| compound | space group | functional | remark | formation energy [eV per atom] |
|---|---|---|---|---|
| Sr4BaTe5 | No. 12 | MACE-MPA-0 (machine-learned potential) | - | -1.77 |
| Mg3SnTe4 | I-42m | r2SCAN+SOC | doubtful: it includes the strain energy of another functional's geometry | -0.75 |
| Al4HfTiO10 | Amm2 | BEEF-vdW | - | -3.13 |
| BeSnSe2 | No. 186 | DFT (LDA) | - | -0.47 |
| Be2MgS3 | No. 9 | DFT-PBEsol | - | -1.17 |
| Ca2CdTe3 | P-3m1 | SCAN+rVV10 | - | -1.30 |
| Nb4CP2N | P-3m1 | DFT-HSE06 | doubtful: it includes the strain energy of another functional's geometry | -0.96 |
| Hg4Mg3S5Se2 | No. 160 | SCAN+rVV10 | - | -0.76 |
| Hg2BrI | No. 101 | rVV10 | - | -0.16 |
| Ga2CuAgO4 | No. 187 | DFT-PBEsol | - | -1.34 |
| In4PAs3 | No. 121 | PET-OMAD-S (machine-learned potential) | - | -0.20 |
| IrRuTaMg | No. 216 | DFT-r2SCAN | - | -0.65 |